First-principles data

Compound & Method & Result \\
\hline
+0.52% strained GaP with Mg doping of 5 × 10¹⁶ cm⁻³ & VASP (r2SCAN) & E_b 45.3 meV; rms radial extent 2.47 nm; carrier freezeout temperature (T_fo) 146 K \\
Si doped with 9×10¹⁴ cm⁻³ B under +0.6% strain & VASP (PBEsol) & E_b 32.9 meV; rms radial extent 3.15 nm; carrier freezeout temperature (T_fo) 65.2 K \\
+0.44%-strained GaAs with germanium doping of 1×10¹³ cm⁻³ & VASP (r2SCAN) & E_b 26.4 meV; rms radial extent 3.65 nm; carrier freezeout temperature (T_fo) 34.6 K \\
InP with 1.1×10¹⁵ cm⁻³ Cd at +0.6% strain & VASP (r2SCAN) & E_b 42.1 meV; rms radial extent 2.42 nm \\
+0.6% strained GaAs with Hg doping of 2 × 10¹⁶ cm⁻³ & VASP (r2SCAN) & E_b 31.2 meV; rms radial extent 3.11 nm; carrier freezeout temperature (T_fo) 108 K \\
Be-doped InP (2×10¹⁴ cm⁻³) under +0.6% strain & VASP (r2SCAN) & E_b 34.0 meV; rms radial extent 2.92 nm; carrier freezeout temperature (T_fo) 54.9 K \\
Cd-doped GaP (4×10¹⁴ cm⁻³) under +0.32% strain & VASP (PBEsol) & E_b 61.6 meV; rms radial extent 1.98 nm; carrier freezeout temperature (T_fo) 92.8 K \\
Si doped with 5.7×10¹⁴ cm⁻³ As under +0.11% strain & effective-mass theory with HSE06 parameters and dopant level & E_b 34.7 meV; rms radial extent 3.15 nm \\
+0.3%-strained Si with Ga concentration 3×10¹³ cm⁻³ & VASP (r2SCAN) & E_b 43.5 meV; carrier freezeout temperature (T_fo) 55.4 K \\
GaP with 1×10¹⁵ cm⁻³ Be at +0.45% strain & VASP (r2SCAN) & E_b 46.5 meV; rms radial extent 2.43 nm \\
Si with 5×10¹⁶ cm⁻³ Bi at +0.6% strain & VASP (r2SCAN) & E_b 37.8 meV; rms radial extent 2.98 nm; carrier freezeout temperature (T_fo) 126 K \\
Si doped with 4×10¹⁴ cm⁻³ Al under +0.4% strain & VASP (r2SCAN) & E_b 40.0 meV; rms radial extent 2.67 nm \\
GaAs with 1×10¹³ cm⁻³ Si & VASP (r2SCAN) & E_b 30.4 meV; rms radial extent 3.75 nm; carrier freezeout temperature (T_fo) 35.1 K \\
InP with 5×10¹³ cm⁻³ Zn at +0.6% strain & VASP (r2SCAN) & E_b 38.0 meV; rms radial extent 2.64 nm; carrier freezeout temperature (T_fo) 52.1 K \\
+0.315%-strained GaAs with cadmium doping of 2×10¹³ cm⁻³ & VASP (PBEsol) & E_b 23.1 meV; rms radial extent 4.23 nm; carrier freezeout temperature (T_fo) 33.6 K \\
GaP with 1×10¹⁷ cm⁻³ Zn at +0.19% strain & VASP (r2SCAN) & E_b 58.1 meV; rms radial extent 2.09 nm; carrier freezeout temperature (T_fo) 185 K \\